We ran transition-state theory on rev-vdW-DF2//r2SCAN+rVV10 on the reaction Si(nBu)(OH)3 → C4H11O3Si* + H* (by O-H scission; Si(nBu)(OH)3 = butyltrihydroxysilane) on amorphous Al2O3 surface bearing 7.2 OH groups per nm² (supercell area 1.11 nm², p_gas = 10 Pa) (remark: this method missed its lab check on sticking probabilities; crowded by its periodic images; one patch of a glass that a learned potential made; the product can fall back, so it assumes a further step that takes 1 s; the slab has a lower form) and found that its log10(r_net / s⁻¹) per site at 150 °C, competing reactions neglected is -5.3, its log10(r_net / s⁻¹) per site at 250 °C, competing reactions neglected is -4.5, its log10(r_net / s⁻¹) per site at 350 °C, competing reactions neglected is -6.1 and its log10(r_net / s⁻¹) per site at 450 °C, competing reactions neglected is -7.6.
When the reaction InMe3 → C3H8In* + H* (by C-H scission, with the H going to the surface's N; InMe3 = trimethylindium) on bare TiN(100) (1.16 nm² cell, gas at 10 Pa) is calculated with transition-state theory on r2SCAN+rVV10 (remark: this method missed its lab check on sticking probabilities; the product can fall back, so it assumes a further step that takes 1 s; with estimated vibrations), the log10(r_net / s⁻¹) per site at 150 °C, competing reactions neglected is -14.8, the log10(r_net / s⁻¹) per site at 250 °C, competing reactions neglected is -12.6, the log10(r_net / s⁻¹) per site at 350 °C, competing reactions neglected is -12.8 and the log10(r_net / s⁻¹) per site at 450 °C, competing reactions neglected is -13.0.
We ran transition-state theory on optB88-vdW//r2SCAN+rVV10 on the reaction Hf(NMe2)4 → Hf(NMe2)3* + NMe2* (Hf(NMe2)4 = tetrakis(dimethylamido)hafnium) on (2×1)-O/Mo(110) with 1/2 ML of O at 3-fold sites (supercell area 1.12 nm², p_gas = 10 Pa) (remark: r2SCAN+rVV10 missed its lab check on sticking probabilities; from a constrained structure, not a true saddle; the adsorbed molecule has a nearly broken bond; with estimated vibrations) and found that its log10(r_net / s⁻¹) per site at 150 °C, competing reactions neglected is -25.1, its log10(r_net / s⁻¹) per site at 250 °C, competing reactions neglected is -17.9, its log10(r_net / s⁻¹) per site at 350 °C, competing reactions neglected is -13.0 and its log10(r_net / s⁻¹) per site at 450 °C, competing reactions neglected is -9.6.
When the reaction O-H* + HfI4 → O-HfI3* + HI at a full inhibitor layer of bis(dimethylamino)dimethylsilane (bound by SiMe2(NMe2)2 + H* → SiC4H12N* + C2H7N; 1.7 per nm²), less one molecule per cell, on amorphous HfO2 with 6.7 OH per nm² (1.19 nm² cell, gas at 10 Pa) is calculated with transition-state theory on rev-vdW-DF2//r2SCAN+rVV10 (remark: not checked against measurements; from a constrained structure, not a true saddle; one patch of a glass that a learned potential made; other bonds change too; the top may be a constrained point on the way into the layer; with estimated vibrations), the log10(r_net / s⁻¹) per site at 150 °C, competing reactions neglected is 4.0, the log10(r_net / s⁻¹) per site at 250 °C, competing reactions neglected is 3.9 and the log10(r_net / s⁻¹) per site at 350 °C, competing reactions neglected is 3.5.
When the reaction O-[C3H9Si]* + Hf(NMe2)4 → O-Hf(NMe2)3* + [C3H9Si]NMe2 (Hf(NMe2)4 = tetrakis(dimethylamido)hafnium) at a full inhibitor layer of (dimethylamino)trimethylsilane (bound by SiMe3(NMe2) + H* → SiC3H9* + C2H7N; 2.0 per nm²), less one molecule per cell, on β-phase Si3N4(0001) covered by 6.0 OH and 6.0 NH per nm² (supercell area 1.50 nm², p_gas = 10 Pa) is calculated with transition-state theory on ωB97M-V//r2SCAN+rVV10 (remark: not checked against measurements; an unconfirmed saddle; the separated products may be too high; the slab has a lower form; with estimated vibrations), the log10(r_net / s⁻¹) per site at 150 °C, competing reactions neglected is -17.4, the log10(r_net / s⁻¹) per site at 250 °C, competing reactions neglected is -14.1 and the log10(r_net / s⁻¹) per site at 350 °C, competing reactions neglected is -12.3.
When the reaction aniline → NHPh* + H* (by N-H scission, opening one of the surface's Si-O bonds) on a-SiO2 in the dried state (surface concentration of free OH: 1.4/nm²) with Si sites that are strained and exposed (supercell area 1.45 nm², p_gas = 10 Pa) is calculated with transition-state theory on ωB97M-V//r2SCAN+rVV10 (remark: r2SCAN+rVV10 missed its lab check on sticking probabilities; one patch of a glass that a learned potential made; the product can fall back, so it assumes a further step that takes 1 s; the slab has a lower form), the log10(r_net / s⁻¹) per site at 150 °C, competing reactions neglected is 2.9, the log10(r_net / s⁻¹) per site at 250 °C, competing reactions neglected is 2.5, the log10(r_net / s⁻¹) per site at 350 °C, competing reactions neglected is 1.8 and the log10(r_net / s⁻¹) per site at 450 °C, competing reactions neglected is -0.2.
We ran transition-state theory on HSE06-D3(BJ)//r2SCAN+rVV10 on the reaction O-H* + MoO2Cl2 → O-MoO2Cl* + HCl at a full inhibitor layer of acetic acid (bound by AcOH + OH* → C2H3O2* + H2O; 4.5 per nm²), less one molecule per cell, on hydroxylated m-ZrO2(-111) with 4.5 bridging OH/nm² (supercell area 1.33 nm², p_gas = 10 Pa) (remark: not checked against measurements; with estimated vibrations) and found that its log10(r_net / s⁻¹) per site at 250 °C, competing reactions neglected is 1.4, its log10(r_net / s⁻¹) per site at 400 °C, competing reactions neglected is 3.8 and its log10(r_net / s⁻¹) per site at 550 °C, competing reactions neglected is 3.8.
We ran transition-state theory on rev-vdW-DF2//r2SCAN+rVV10 on the reaction Ru(EtCp)2 → C14H17Ru* + H* (by C-H scission; Ru(EtCp)2 = bis(ethylcyclopentadienyl)ruthenium) at a full inhibitor layer of butylamine (bound by BuNH2 → C4H10N* + ½ H2; 2.5 per nm²) on bare Ru(0001) surface (supercell area 1.57 nm², p_gas = 10 Pa) (remark: not checked against measurements; an unconfirmed saddle; assumes that the H is carried off; with estimated vibrations) and found that its log10(r_net / s⁻¹) per site at 150 °C, competing reactions neglected is -3.2, its log10(r_net / s⁻¹) per site at 250 °C, competing reactions neglected is -2.9 and its log10(r_net / s⁻¹) per site at 350 °C, competing reactions neglected is -2.6.